Simulation summary

amorphous InGaZnO4 with a low mass density of 5.53 g cm⁻³, O atom (bonded to 2 In and 1 Ga; 2.98 Å from the defect) at an O vacancy (charge 0; the missing O was bonded to 2 In and 1 Ga; nearest metals In at 1.5 Å, In at 2.0 Å, Ga at 2.9 Å, Ga at 3.2 Å and In at 3.2 Å) / r²SCAN (remark: not checked against measurements; a learned potential made the glass; with the core hole its sign may differ) / initial-state O 1s binding-energy shift (relative to its element's mean in the defect-free film) -0.23 eV / initial-state O 1s binding-energy shift (relative to the same atom without the defect) 0.16 eV